BaLa8Ir4 (P-1) by DFT-r2SCAN -> cell length a 4.332 Å, unit cell dimension b 10.59 Å, unit-cell parameter c 10.66 Å
TiTaNb3 (P-1) by BEEF-vdW -> D(E) averaged from about 0.4 eV below to about 0.4 eV above EF 1.453 states/eV per atom
SrPt2GaAl (100) (I-4m2), slab thickness = 10.5 Å by r2SCAN+SOC -> D(E) averaged from about 0.2 eV below to about 0.2 eV above EF 0.446 states/eV per atom
Ti4NiAgAl6 (Imm2) by SCAN+rVV10 -> D(E) averaged from about 0.4 eV below to about 0.4 eV above EF 0.642 states/eV per atom
Hf4CuGa (P4/mcc) by BEEF-vdW -> D(E) averaged from about 0.4 eV below to about 0.4 eV above EF 1.138 states/eV per atom
LuSbI6 (C2), 2D form, 1 monolayer by optB88-vdW -> ionisation energy 6.3 eV
C14 YRu2 (10-10), slab thickness = 9.0 Å by DFT-r2SCAN -> D(E) averaged from about 0.2 eV below to about 0.2 eV above EF 1.221 states/eV per atom
TaMo3Se2S4Te2 (Cm) by DFT (LDA) (remark: doubtful: it includes the strain energy of another functional's geometry) -> ΔEf -0.8 eV atom⁻¹
Ba2Sr7 (10-10) (P-3m1), slab thickness = 11.6 Å by DFT-HSE06 (remark: doubtful: it includes the strain energy of another functional's geometry) -> surface formation energy 0.4 J m-2
SrMg3Cu (P21/m) by N12 -> D(E) averaged from about 0.4 eV below to about 0.4 eV above EF 0.546 states/eV per atom
Hg3Se2Te (Pmm2), neutral Se vacancy defect (site 1 of 3), 24-atom supercell by DFT-HSE06 -> calculated maximum bandgap in the neighbourhood of the Fermi energy 0.357 eV, calculated energy of the lowest unoccupied state relative to the highest occupied state 0.357 eV
La3Y5Bi4As2Te2 (Cm) by DFT-r2SCAN -> mean La–neighbor distance (6 nearest neighbors) 3.169 Å, mean Y–neighbor distance (6 nearest neighbors) 3.137 Å
hcp Al, Pt at a substitutional site, 1/36 substitution by DFT-r2SCAN -> cell length a 2.796 Å, unit-cell parameter c 4.677 Å, ⟨dNN⟩ (dopant site, 12-fold coordination) 2.792 Å, volume change per atom -0.897 %
NaAg2AsO4 (100) (I-42m), slab thickness = 4.9 Å by HISS -> ionisation energy 6.4 eV
Ca2PtZn3Ga4 (P-4m2), substitutional Zr impurity at the Ca site, 1/8 substitution by DFT-PBEsol (remark: doubtful) -> substitution energy 0.7 eV
Fe8Al3 (R-3m), (10-11) surface, 10.3 Å film by DFT-PBEsol -> mean nearest-neighbour distance 2.380 Å, extent of the slab's atomic coordinates along the surface normal 9.827 Å, shortest nearest-neighbor distance 2.306 Å
W2TiMoS8 (Pmm2), substitutional P impurity at the S site (next to 2 Mo and 1 W), 1/32 substitution by r2SCAN+D3(BJ) -> D(E) averaged from about 0.4 eV below to about 0.4 eV above EF 0.312 states/eV per atom
MgPt2Al (I4/mmm), (100) surface, 4.1 Å film by vdW-DF-cx (remark: doubtful) -> workfunction 4.0 eV
BaSiTe3 (001) (P-1), slab thickness = 7.9 Å by vdW-DF2 -> electron affinity 4.1 eV
Nb2AuC (11-20) (R3m), slab thickness = 9.4 Å by DFT-HSE06 (remark: doubtful: it includes the strain energy of another functional's geometry) -> surface formation energy 2.3 J m-2
Pd6ZnBi (P4/mmm), neutral Bi vacancy defect, 32-atom supercell by DFT-PBEsol -> D(E) averaged from about 0.4 eV below to about 0.4 eV above EF 0.814 states/eV per atom
WPt3Ni, (010)-oriented film, ca. 14 Å thick, in the ordered crystal's own setting by DFT-PBEsol -> D(E) averaged from about 0.2 eV below to about 0.2 eV above EF 0.901 states/eV per atom
ordered Al0.5In0.5Br3 (C2) by rev-vdW-DF2 -> ΔH_mix relative to InBr3 (C2/m) and AlBr3 (C2/m) 6.203 meV per atom
Y2IrPdC (P4/mmm) by vdW-DF-cx -> D(E) averaged from about 0.4 eV below to about 0.4 eV above EF 0.411 states/eV per atom